Calculated properties

[r²SCAN+rVV10] a 5-atom Co cluster on bare monoclinic ZrO2(-111), lowest form found, unreacted with the surface (remark: this method missed its lab check; the reference is hcp Co, though this method puts fcc lower): energy per atom relative to the bulk metal = 1.71 eV
[r²SCAN+rVV10] a 4-atom Au cluster on monolayer 1T-SnS2, lowest form found, unreacted with the surface (remark: this method missed its lab check): energy per atom relative to the bulk metal = 1.45 eV, binding energy per atom against free atoms (positive if bound) = 2.37 eV, energy to split into adsorbed clusters of 2 and 2 atoms = 1.47 eV
[r²SCAN+rVV10] a 6-atom Au cluster on α-cristobalite SiO2(101) with 2.4 OSiMe3 and 2.4 OH per nm², lowest form found, unreacted with the surface (remark: this method missed its lab check; may include a change of the surface itself; an atom lies within the surface): energy per atom relative to the bulk metal = 1.37 eV, binding energy per atom against free atoms (positive if bound) = 2.45 eV, energy to split into adsorbed clusters of 4 and 2 atoms = 1.49 eV, energy to split into adsorbed clusters of 3 and 3 atoms = 3.12 eV